Nb2SrO4 [No. 57] was studied in r2SCAN meta-GGA (remark: no self-trapped carrier was found), where its E_ST(h⁺) equals 0.00 eV. the Zn17La2 (10-11) surface [No. 166] (slab: large) was studied in learned potential, on a structure that it relaxed and DFT didn't, where its chlorine adsorption energy predicted by a machine-learning interatomic potential on a structure optimised by the potential rather than by DFT equals -1.96 eV, its ML-potential ΔE_ads(OH) on the ML-relaxed, not DFT-relaxed, structure equals -1.19 eV and its MLIP adsorption energy of Cl relative to that of OH (MLIP-relaxed structure, no DFT relaxation) equals -0.774 eV. Within r2SCAN meta-GGA, Ni4Cu3ErO12 [No. 204] (remark: 4f moments left out) is found to have a net magnetic moment μ of 0.2 Bohr magnetons per atom. Within r2SCAN meta-GGA, Ru2SrBa3O9 [No. 15] is found to have a crystal density of 6.02 g cm⁻³, a decomposition energy ΔE_d (compound minus competing phases) of -34 meV atom⁻¹ and a cohesive energy of the solid of 5.39 eV per atom. InAsO3 [No. 62] was studied in DD-RSH-CAM with spin-orbit coupling, where its computed VBM–CBM gap equals 4.1 eV. Within r²SCAN+rVV10, BaLaCuTe3 [Pnma] is found to have an E_f of -1.5 eV per atom. the β-Mn-type Al2Mo3C (1 1 0) surface was studied in r2SCAN meta-GGA, where its E_ads(O) from r2SCAN equals -1.61 eV, its E_ads(N) from r2SCAN equals -1.35 eV and its r²SCAN adsorption energy difference ΔE_N* − ΔE_O* equals 0.261 eV. Sc2C [No. 164] was studied in r2SCAN meta-GGA, where its atomic volume equals 18 Å³ per atom. Within r2SCAN meta-GGA, In5AuRh6 [No. 65] is found to have an E_f of -0.4 eV per atom. PdTc2Hf3 [No. 123] was studied in r2SCAN meta-GGA, where its E_surf for the lowest-energy termination of the most easily formed face equals 1.74 J/m² and its Φ (lowest-energy face, lowest-energy termination) equals 3.27 eV. Within HSE06 hybrid DFT, Hg3TeS2 [No. 9] is found to have an atomic volume of 29 Å³ per atom. Within the study of a defect (r²SCAN, against HSE06's band edges), sodium at the gallium position (Na_Ga) in GaAs is found to have a ΔH_f of the defect at E_F = E_VBM + E_g/2 in its most favorable growth limit of 2.19 eV. When Bi2SrO6 (P-31m) is measured, the optical gap is 1.93 eV (diffuse reflectance). Within HSEsol, Bi2SrO6 [No. 162] is found to have a computed VBM–CBM gap of 3.0 eV. Within HSE06 hybrid DFT, Cd9Mg2Sr [No. 141] is found to have a computed VBM–CBM gap of 0.0 eV. Within r²SCAN+rVV10, Mn3TaHf2 [No. 194] is found to have a bulk elastic modulus of 109 GPa. Within r2SCAN meta-GGA, the (0001) surface of La6IrO12 [R-3] is found to have an E_surf of 0.7 J/m². Within r2SCAN meta-GGA, Gd11Al20SbO48 [F222] is found to have an E_f of -3.4 eV per atom. Within the study of a defect (r²SCAN, against HSE06's band edges, with one trapped carrier's self-interaction removed), zinc at the aluminum position (Zn_Al) in ordered Ga0.75Al0.25N [No. 8] is found to have a ΔH_f of the defect at E_F = E_VBM + E_g/2 in its most favorable growth limit of 1.44 eV. A neutral missing bismuth atom (v_Bi) in CdBi2O4 [No. 141] (Bi-rich) was studied in r2SCAN meta-GGA, where its E_form equals 5.2 eV. Within r²SCAN+rVV10, half-Heusler NiScSb is found to have a crystal density of 6.74 g cm⁻³, a decomposition energy ΔE_d (compound minus competing phases) of -240 meV atom⁻¹ and a cohesive energy of the solid of 4.97 eV per atom. Mg3SeS2 [No. 36] was studied in HSE06 hybrid DFT, where its net magnetic moment μ equals 0.0 Bohr magnetons per atom. the HfAsSe (0 1 0) surface [No. 71] was studied in r²SCAN+rVV10, where its work function equals 5.0 eV. the Ga8Mg16AsP7N32 (1 1 0) surface [No. 8] was studied in r2SCAN meta-GGA, where its E_surf equals 1.5 J/m². Within HSE06 hybrid DFT, Ruddlesden-Popper Zn2K3F7 is found to have a computed VBM–CBM gap of 6.6 eV. Within DFT (PBEsol), the GaNb2C MAX phase (10-10) surface [No. 194] is found to have a work function of 4.1 eV. Within r2SCAN meta-GGA, HgRbAs [No. 194] is found to have a bulk elastic modulus of 29 GPa. Within r2SCAN meta-GGA, Rh8CrK7Rb16Cl48 [No. 1] (remark: the magnetic order is undecided) is found to have a largest site-resolved magnetic moment of 3.39 μB, a volume magnetization μ_0M of 0.01 T and a lowest energy among non-FM spin configurations, referenced to FM of -3 meV per magnetic atom. orthorhombic ScLaO3 [No. 62] was studied in r2SCAN meta-GGA, where its shear modulus equals 86 GPa and its Young's modulus equals 221 GPa. Within r2SCAN meta-GGA, phosphorus dissolved at low concentration in NiCo7Si16 [No. 225] is found to have a P solution enthalpy of -0.22 eV, a phosphorus solution energy E_sol at saturation of 0.23 eV, a P solute misfit volume ΔV of -1.1 Å3 and an excess of the dissolution enthalpy at saturation over its element-referenced value of 0.45 eV. Within r²SCAN+U, NiGeO2 [No. 14] is found to have an E_f of -1.2 eV per atom. Within r2SCAN meta-GGA, Mn2HoGe2 [No. 139] is found to have a shear modulus of 51 GPa and a Young's modulus of 128 GPa. the HfCa16Ge15O48 (0 1 0) surface [No. 2] was studied in r2SCAN meta-GGA, where its E_surf equals 1.4 J/m².